Ti(CH3)Cl3* → TiCl3* + CH3* on silicon-terminated C54-TiSi2(111) with 3.7 preadsorbed N(CH3)2/nm², supercell area of 1.36 nm²; rev-vdW-DF2 (remark: this method missed its lab check on clean surfaces' barriers; the barrier may be far too high, as the path may not begin at the reactant's lowest pose; it binds differently on the clean surface); transition-state destabilisation relative to the clean surface, both energies referenced to the gas (positive = less stable) 1.19 eV
SiH2I2(a) → SiH2I(a) + I(a) on Si-terminated NiSi2(111) predosed to a coverage of 8.7 Cl atoms/nm², supercell area of 1.15 nm²; r²SCAN+rVV10//rev-vdW-DF2 (remark: the same calculation in rev-vdW-DF2 missed its lab check on clean surfaces' barriers; the barrier may be too high, as the path starts above the reactants' lowest state; the surface itself rearranges; the layer rearranges into a higher form than its reference, and a lower one may exist; it binds differently on the clean surface); transition-state destabilisation relative to the clean surface, both energies referenced to the gas (positive = less stable) 2.55 eV
the reaction Rh(C2H4)2(acac)* → Rh(C2H4)2* + acac* on Rh(111) precovered with 5.1 C2H5 per nm², 1.57 nm² cell, acac: acetylacetonate; RPBE//rev-vdW-DF2 (remark: DFT didn't follow the whole path; it binds differently on the clean surface); transition-state destabilisation relative to the clean surface, both energies referenced to the gas (positive = less stable) 3.57 eV
HCHO* → HCO* + H* on Ir(111) precovered with 2.9 CH2CHCH2/nm², supercell area of 1.03 nm²; RPBE//rev-vdW-DF2 (remark: the saddle is mainly another motion than the bond's breaking; the clean surface's value is doubtful); transition-state destabilisation relative to the clean surface, both energies referenced to the gas (positive = less stable) 0.36 eV
CH3CH2I* decomposition to CH2CH2I* and H* on the (0001) face of ruthenium carrying 2.5 acetylacetonate groups per square nanometer, 1.59 nm² cell, acac: acetylacetonate; r²SCAN+rVV10//rev-vdW-DF2 (remark: the same calculation in rev-vdW-DF2 missed its lab check on clean surfaces' barriers; the barrier may be too high, as the path starts above the reactants' lowest state; the clean surface's cell may differ in width; the clean surface's value is doubtful); transition-state destabilisation relative to the clean surface, both energies referenced to the gas (positive = less stable) 2.01 eV
reaction Co(tmeda)Cl2* → Co(CH3N(CH2)CH2CH2N(CH3)CH3)Cl2* + H* on Co/Si-terminated CoSi(100) precovered with 10.2 H per nm², 1.56 nm² cell, tmeda: tetramethylethylenediamine; RPBE//rev-vdW-DF2 (remark: the clean surface was searched harder than the layer; it binds differently on the clean surface); transition-state destabilisation relative to the clean surface, both energies referenced to the gas (positive = less stable) 3.18 eV
reaction Mo(CH2CHCH2)Cp(CO)2* + O* → Mo(cyclo[CCHCHCHCH])(CH2CHCH2)(CO)2* + OH* on Mo(321) precovered with 10.8 O per nm², supercell area of 1.67 nm²; optB88-vdW//rev-vdW-DF2 (remark: the same calculation in rev-vdW-DF2 missed its lab check on clean surfaces' barriers; it binds differently on the clean surface; the clean surface's cell may differ in width); transition-state destabilisation relative to the clean surface, both energies referenced to the gas (positive = less stable) 3.72 eV
the reaction Ru(acac)3* → Ru(CH3C(O)CC(CH3)O)(acac)2* + H* on Al-terminated RuAl(100) precovered with 11.2 H per nm², 1.61 nm² cell, acac: acetylacetonate; rev-vdW-DF2 (remark: this method missed its lab check on clean surfaces' barriers; the barrier may be far too high, as the path may not begin at the reactant's lowest pose; it binds differently on the clean surface); transition-state destabilisation relative to the clean surface, both energies referenced to the gas (positive = less stable) -1.19 eV
reaction Sc(Me-amd)3* → Sc(CH3NC(CH3)NCH2)(Me-amd)2* + H* on Al/Sc-terminated Al3Sc(111) precovered with 6.9 CH3 per nm², 2.03 nm² cell, Me-amd: N,N'-dimethylacetamidinate; RPBE//rev-vdW-DF2 (remark: it binds differently on the clean surface); transition-state destabilisation relative to the clean surface, both energies referenced to the gas (positive = less stable) 1.32 eV
elementary step Ta(CH3)3Cl2(ads) + H(ads) → Ta(CH3)2Cl2(ads) + CH4(ads) on Al-terminated Al3Ta(110) at a precoverage of 17.2 H nm⁻², supercell area of 1.4 nm²; RPBE//rev-vdW-DF2 (remark: the barrier may be too high, as the path starts above the reactants' lowest state; the surface itself rearranges; the layer rearranges into a higher form than its reference, and a lower one may exist; the search may have missed a lower arrangement of the layer; may include a further rebuilding of the surface; the clean surface was searched harder than the layer; it binds differently on the clean surface); transition-state destabilisation relative to the clean surface, both energies referenced to the gas (positive = less stable) 1.67 eV
dissociation of adsorbed SiH3N(CH3)2 into SiH2N(CH3)2* and H* on Si-terminated MoSi2(112) (tetragonal phase) bearing 2.4 (CH3)3CN per nm², supercell area of 1.65 nm²; optB88-vdW//rev-vdW-DF2 (remark: the same calculation in rev-vdW-DF2 missed its lab check on clean surfaces' barriers; it binds differently on the clean surface; the clean surface's cell may differ in width); transition-state destabilisation relative to the clean surface, both energies referenced to the gas (positive = less stable) 1.55 eV
reaction SiH3CH3* → CH3* + SiH3* on Ni/Si-terminated NiSi(111) precovered with 6.9 Cl per nm², supercell area of 1.16 nm²; optB88-vdW//rev-vdW-DF2 (remark: the same calculation in rev-vdW-DF2 missed its lab check on clean surfaces' barriers; the barrier may be too high, as the path starts above the reactants' lowest state; the saddle has no imaginary mode on a rigid slab; the layer rearranges into a higher form than its reference, and a lower one may exist; the clean surface was searched harder than the layer; it binds differently on the clean surface); transition-state destabilisation relative to the clean surface, both energies referenced to the gas (positive = less stable) 0.69 eV
the reaction SiH3N(CH3)2* → SiH2N(CH3)2* + H* on Si-terminated CoSi2(111) precovered with 3.6 CO per nm², 1.12 nm² cell; r²SCAN+rVV10//rev-vdW-DF2 (remark: the same calculation in rev-vdW-DF2 missed its lab check on clean surfaces' barriers; the clean surface was searched harder than the layer; the clean surface's value is doubtful); transition-state destabilisation relative to the clean surface, both energies referenced to the gas (positive = less stable) 0.26 eV
decomposition of SiH3Cl* to SiH3* + Cl* on Ru/Si-terminated RuSi(110) in the CsCl structure type, preloaded with 13.4 O/nm², supercell area of 0.97 nm²; optB88-vdW//rev-vdW-DF2 (remark: the same calculation in rev-vdW-DF2 missed its lab check on clean surfaces' barriers; the layer has a lower arrangement that the search missed; the barrier may be too high, as the path starts above the reactants' lowest state; the surface itself rearranges; counts from the reactant's rearranged layer; the top may be too high, as its layer is in a higher form than the reactant's; may include a further rebuilding of the surface; it binds differently on the clean surface); transition-state destabilisation relative to the clean surface, both energies referenced to the gas (positive = less stable) 3.04 eV
transfer of one chlorine atom from Al(CH3)2Cl* to the surface, leaving Al(CH3)2*, on IrAl(110) (Al/Ir-terminated, 7.8 preadsorbed CH3/nm²), supercell area of 1.02 nm²; RPBE//rev-vdW-DF2 (remark: the surface itself rearranges; the layer rearranges into a higher form than its reference, and a lower one may exist; it binds differently on the clean surface; the clean surface's value is doubtful); transition-state destabilisation relative to the clean surface, both energies referenced to the gas (positive = less stable) 4.13 eV
reaction Si2Cl6* → SiCl2SiCl3* + Cl* on Ni-terminated δ-Ni2Si(100) (axes b < a < c) precovered with 3.8 Cl per nm², supercell area of 1.05 nm²; optB88-vdW//rev-vdW-DF2 (remark: the same calculation in rev-vdW-DF2 missed its lab check on clean surfaces' barriers; the layer rearranges into a higher form than its reference, and a lower one may exist; DFT didn't follow the whole path; the clean surface's value is doubtful); transition-state destabilisation relative to the clean surface, both energies referenced to the gas (positive = less stable) 0.07 eV
reaction SiH3CH3* → CH3* + SiH3* on Si-terminated PtSi(011) (axes b < a < c) precovered with 15.8 Si per nm², supercell area of 1.58 nm²; rev-vdW-DF2 (remark: this method missed its lab check on clean surfaces' barriers; the search may have missed a lower arrangement of the layer; it binds differently on the clean surface); transition-state destabilisation relative to the clean surface, both energies referenced to the gas (positive = less stable) 0.54 eV
the reaction Ni(CH2CHCH2)(Cp)* → Ni(Cp)* + CH2CHCH2* on Al/Ni-terminated NiAl(110) precovered with 22.4 Ni per nm², 0.94 nm² cell; rev-vdW-DF2 (remark: this method missed its lab check on clean surfaces' barriers; the surface itself rearranges; the layer rearranges into a higher form than its reference, and a lower one may exist; only an estimate, as no saddle converged; it binds differently on the clean surface; the clean surface's value is doubtful); transition-state destabilisation relative to the clean surface, both energies referenced to the gas (positive = less stable) -3.59 eV
cleavage of Si2H6* to 2 SiH3* on Si-terminated Mo3Si(110) at 3.7 N(CH3)2 nm⁻² precoverage, supercell area of 1.35 nm²; rev-vdW-DF2 (remark: this method missed its lab check on clean surfaces' barriers; the layer rearranges into a higher form than its reference, and a lower one may exist; the search may have missed a lower arrangement of the layer; the clean surface's value is doubtful); transition-state destabilisation relative to the clean surface, both energies referenced to the gas (positive = less stable) 0.43 eV